{"formula": "amorphous InGaZnO4 (cooled at 270 K/ps)", "case": "O atom (of a hydroxyl; neighbours Zn at 1.97 Å (which has 4 O), In at 2.29 Å (6 O), In at 2.50 Å (6 O); H at 0.987 Å; 0.99 Å from the defect) at interstitial H (charge -1; as a hydroxyl; nearest metals Zn at 2.2 Å, Zn at 2.3 Å, In at 2.5 Å, In at 2.6 Å and In at 2.7 Å)", "xc": "LAK on r2SCAN geometries", "remark": "such values missed their lab check; a learned potential made the glass; metals trap two of the electrons, and in HSE06 such forms are almost never as stable as charge +1; includes a lasting rearrangement of the glass", "quadrupole coupling C_Q of ¹⁷O [MHz]": -5.48, "field-gradient asymmetry η": 0.54}